Simulation summary

## Ag9In2Sb [P2/m]
PBEsol results
average nearest-neighbor distance at the 12-coordinate Sb site: 2.968 Å